When the reaction Ru(C6H6)(chd) → Ru(C6H6)* + chd (Ru(C6H6)(chd) = (benzene)(1,3-cyclohexadiene)ruthenium) at a full inhibitor layer of acetic acid (bound by AcOH + OH* → C2H3O2* + H2O; 3.4 per nm²), less one molecule per cell, on amorphous SiO$_{2}$ with 4.1 OH/nm² (in-plane cell area 1.45 nm², pressure of the gas 10 Pa) is calculated with transition-state theory on r²SCAN+rVV10 (remark: not checked against measurements; from a constrained structure, not a true saddle; one patch of a glass that a learned potential made; the constraint may raise the top; the slab has a lower form; the true top may be higher; with estimated vibrations), the log10 of the site-normalised net rate (s⁻¹) at 150 °C, parallel reactions not considered is -29.3, the log10 of the site-normalised net rate (s⁻¹) at 250 °C, parallel reactions not considered is -23.9 and the log10 of the site-normalised net rate (s⁻¹) at 350 °C, parallel reactions not considered is -20.3. When the gas-phase dissociation HfCl3(NEtMe)⁻ → HfCl2(NEtMe) + Cl⁻ is calculated with ωB97M-V//ωB97X-D3(BJ) (remark: not checked against measurements), the ΔE of dissociation at 0 K is 2.36 eV. We ran dielectric-dependent range-separated hybrid r²SCAN on Ti_ad on free-standing monolayer PdSe$_{2}$ (pentagonal) (remark: such values missed their lab check) and found that its (+/0) donor level above the valence band is 0.73 eV, its (+/0) donor level below the conduction band is 2.07 eV, its vacuum-aligned ε(+1/0) is -5.57 eV, its (0/-) acceptor level above the valence band is 1.94 eV, its (0/-) acceptor level below the conduction band is 0.87 eV and its vacuum-aligned ε(0/-1) is -4.36 eV. When a Zn atom (bonded to 4 O; 3.41 Å from the defect) at interstitial H (charge -1; as a hydroxyl; nearest metals Ga at 2.4 Å, In at 2.6 Å, Ga at 2.7 Å, Ga at 2.9 Å and Zn at 3.1 Å) in amorphous InGaZnO$_{4}$ quenched at 3 K/ps is calculated with HSE06 on r²SCAN geometries (remark: such values missed their lab check; a learned potential made the glass; metals trap two of the electrons, and in HSE06 such forms are almost never as stable as charge +1), the zinc-67 quadrupolar coupling C_Q is -22.9 MHz. We ran r2SCAN on the molybdenum vacancy in AlMo$_{3}$ (Pm$\bar{3}$n) and found that its point-defect relaxation volume from a 128-site supercell calculation is -4.1 Å3. When an O atom (bonded to 2 In and 1 Ga; 3.38 Å from the defect) at interstitial H (charge -1; as H on metal; nearest metals In at 1.8 Å, In at 2.6 Å, In at 3.2 Å, In at 3.4 Å and Ga at 3.4 Å) in amorphous indium gallium zinc oxide with an atomic ratio of In:Ga:Zn = 1:2:1 is calculated with LAK on r²SCAN geometries (remark: such values missed their lab check; a learned potential made the glass; usually not the lowest form at this charge), the nuclear quadrupole coupling constant C_Q of ¹⁷O is 4.74 MHz. We ran r²SCAN+rVV10 on the etch step (*Ge)(*GeH)2GeH + H2O(g) → (*Ge)(*GeH)GeH(OH) + *GeH2 (H2O breaking the Ge-Ge chain bond) on Ge(110), with one H on each top Ge atom (1.36 nm² cell) (remark: its k-points omit Γ, so the gap may be too wide) and found that its highest occupied orbital energy of the initial slab on the absolute vacuum scale is -4.97 eV and its position of the slab's lowest empty level prior to reaction, with the vacuum level set to zero is -2.84 eV. We ran one-shot HSE06 on r²SCAN+rVV10 orbitals and geometries on a free-standing (011) slab of polar orthorhombic (Pca21) HfO$_{2}$ with 8 cation layers (slab at +3% equibiaxial strain, polar axis along [001], coverage of 1 OH⁻ (positive face) and 1 H⁺ (negative face) per 39 Å²) (remark: not checked against measurements; sensitive to the arrangement of H; the k-mesh can miss a band edge) and found that its electron affinity E$_{vac}$ − E$_{C}$ (bulk E$_{C}$, surface with positive bound polarization charge) is 2.16 eV and its depth of the bulk conduction band minimum below the vacuum level of the negative polar face is 0.35 eV. We ran LDA on anatase TiO$_{2}$:Dy,Ta (1 Dy and 1 Ta at Ti sites, 8-formula-unit cell) (lowest-energy configuration found, zero stress, space group Cm, ideal anatase axes with a ≤ b) (remark: not checked against measurements; functionals disagree on whether it's polar; includes local shifts around the defects) and found that its average polar displacement of Ti along a is 0.014 Å, its average Ti polar off-centering along b is 0.000 Å and its c component of the average Ti polar displacement is 0.058 Å. When (dimethylamino)dimethyl(octyl)silane adsorbed on clean Cu(111) surface (1.48 nm² periodic slab model) is calculated with transition-state theory on optB88-vdW//r²SCAN+rVV10 (remark: not checked against measurements; crowded by its periodic images), the Arrhenius activation energy for molecular desorption (250 °C) is 1.67 eV, the common logarithm of k$_{des}$ in s⁻¹ for the molecularly adsorbed species leaving intact at 150 °C is 0.8, the common logarithm of k$_{des}$ in s⁻¹ for the molecularly adsorbed species leaving intact at 250 °C is 4.6, the common logarithm of k$_{des}$ in s⁻¹ for the molecularly adsorbed species leaving intact at 350 °C is 7.2 and the common logarithm of k$_{des}$ in s⁻¹ for the molecularly adsorbed species leaving intact at 450 °C is 9.0. When cleavage of the RuCl2(OH)–Cl bond in gas-phase RuCl3(OH) is calculated with B2GP-PLYP-D3(BJ)//ωB97X-D3(BJ) (remark: not checked against measurements; a ground state's spin is unsure), the bond dissociation energy (BDE) at 0 K is 2.72 eV. When the reaction Ir(acac)2* + O* → Ir(acac)* + CH3C(O)2CHC(CH3)O* on Ir(211) (acac: acetylacetonate) is calculated with rev-vdW-DF2 (remark: this method puts whole depositions too far uphill), the energy of reaction with all species adsorbed separately is 0.73 eV. We ran DD-PBE0 on HSE06 geometries on Mn on Si's site in diamond cubic Si (Fd-3m) (charge 0, spin 3/2, about C3v symmetry, nucleus: Mn with 4 Si at 2.42 to 2.48 Å, part of the defect and with the most spin) (remark: may be spin-contaminated) and found that its net spin within the atom's Voronoi cell is 3.797 electrons. We ran r2SCAN on a Ga atom (bonded to 5 O; to 4 O without the defect; 3.18 Å from the defect) at interstitial H (charge +1; as a hydroxyl; nearest metals Ga at 2.3 Å, Ga at 2.6 Å, Ga at 2.7 Å, Ga at 2.8 Å and Ga at 2.9 Å) in Ga$_{2}$O$_{3}$ with an amorphous structure (remark: not checked against measurements; a learned potential made the glass; includes a lasting rearrangement of the glass; without the cell's charged background, about 0.2 eV higher per unit of positive charge; with the core hole its sign may differ) and found that its initial-state gallium 1s core-electron binding energy minus its mean value in the film without defects is 0.16 eV and its change in the atom's initial-state Ga 1s binding energy on introducing the defect is 0.14 eV. We ran r²SCAN+rVV10 on the reaction Si-O + NH3 → Si-NH2 + H-O of one molecule with one Si-O bond in amorphous-phase Si$_{4}$O$_{5}$N$_{2}$ (reactant complex at a single typical site: bond length 1.62 Å, Si under attack with 3 O and 1 N neighbors, departing O with 2 Si neighbors and a bond angle of 124°) (remark: a learned potential made the glass) and found that its atoms-in-molecules (AIM) charge on the Si undergoing attack is 3.24 e, its Bader charge q(O) of the leaving atom is -1.63 e, its AIM charge on the nitrogen atom from the reactant molecule is -1.18 e and its Bader charge of the transferred hydrogen is 0.39 e. When a boron–magnesium defect pair (B$_\text{C}$–Mg$_\text{C}$) in C (Fd$\bar{3}$m) (lowest-energy configuration for each charge state) is calculated with DD-r²SCAN, the algebraically smallest eigenvalue of P$_{ij}$, the elastic dipole tensor, in the 0 charge state (positive if the crystal expands) is 27.1 eV, the middle principal value of the elastic dipole tensor P$_{ij}$ at q = 0 (positive = expands the crystal) is 30.0 eV and the maximum eigenvalue of the elastic dipole tensor P$_{ij}$ for q = 0 (positive = expansive) is 38.4 eV. We ran harmonic transition-state theory on rev-vdW-DF2 on detachment of CH$_{3}$C(O)CHC(CH$_{2}$)O from the Rh adatom of Rh(CH$_{3}$C(O)CHC(CH$_{2}$)O)* on Rh(111), with CH$_{3}$C(O)CHC(CH$_{2}$)O remaining on the surface (remark: this method missed its lab check on barriers) and found that its log10(k$_{1}$/s⁻¹), forward step, T = 200 °C is 5.3, its log10(k$_{1}$/s⁻¹), forward step, T = 300 °C is 6.6, its log10(k$_{1}$/s⁻¹), forward step, T = 400 °C is 7.6 and its log10 of the reverse rate constant in s⁻¹ at 300 °C, per site at unit coverages is 9.9. We ran r²SCAN+rVV10 on the reaction triazole → C2H2N3* + H* (by N-H scission; triazole = 1,2,4-triazole) on amorphous Al$_{2}$O$_{3}$ with 7.2 OH/nm² (1.11 nm² periodic slab model) (remark: not checked against measurements; one patch of a glass that a learned potential made; other bonds change too; the slab has a lower form) and found that its final-state energy with products adsorbed, relative to reactants at infinite separation is -1.04 eV. When C$_{3}$H$_{3}$O$_{4}$⁻ dissolved in water (singlet, closed by a hydrogen bond from an acidic OH to another of its oxygens, protonated at carboxyl O; ligand, in any protonation state: malonate) is calculated with B3LYP-D4/C-PCM with no outer waters, the O–H bond length for the most positively charged H is 1.051 Å and the zero-point energy (ZPE) is 165.1 kJ/mol. When the gas-phase dissociative electron attachment e⁻ + IrCp(CO)(PMe3) → IrCp(CO)⁻ + PMe3 is calculated with r²SCAN-D4//ωB97X-D3(BJ) (remark: not checked against measurements), the E$_{th}$ (thermochemical, 0 K) is 1.50 eV. We ran ωB97M-V/SMD//B3LYP-D4 with 12 explicit outer waters on the aqueous-phase ligand substitution [Cd(H$_{2}$O)$_{7}$]²⁺ + C$_{2}$H$_{3}$O$_{2}$⁻ → [Cd(C$_{2}$H$_{3}$O$_{2}$)(H$_{2}$O)$_{5}$]⁺ + 2 H$_{2}$O (ligand, in any protonation state: acetate) (remark: this method missed its lab check; the method's mean absolute error on like measurements is 1.8 log units) and found that its log10 of the association constant at 25 °C is 2.2 and its standard Gibbs free energy of reaction at 25 °C is -12.7 kJ/mol. When the reaction MoH(Cp)* → Mo(Cp)* + H* on Si-terminated hexagonal MoSi2(10-11) is calculated with r²SCAN+rVV10//rev-vdW-DF2 (remark: the same calculation in rev-vdW-DF2 missed its lab check), the forward barrier E$_{a}$,fwd, referenced to the adsorbed reactant is 0.75 eV. We ran binary-encounter-Bethe (BEB) theory on Hartree-Fock orbitals with an ωB97M-V threshold on gaseous InCl2Br (name: bromodichloroindium) (remark: not checked against measurements) and found that its electron collisional ionisation rate coefficient in a Maxwellian plasma with kT_e = 2 eV is 2.2e-16 m³/s, its electron collisional ionisation rate coefficient in a Maxwellian plasma with kT_e = 3 eV is 2.3e-15 m³/s, its electron collisional ionisation rate coefficient in a Maxwellian plasma with kT_e = 5 eV is 1.7e-14 m³/s and its electron collisional ionisation rate coefficient in a Maxwellian plasma with kT_e = 10 eV is 9.2e-14 m³/s. When the reactant complex of the gas-phase oxygen transfer MoOCl3 + CO → MoCl3 + CO2 (spin-1/2 state) is calculated with ωB97X-D3(BJ), the d(Mo–O) for the bond broken by the reaction is 1.64 Å, the MBO(Mo–O) for the bond broken during the reaction is 2.14, the distance between the C and O atoms that become bonded in the reaction is 2.85 Å and the bond order (Mayer) of the C–O bond formed on going from reactants to products is 0.00.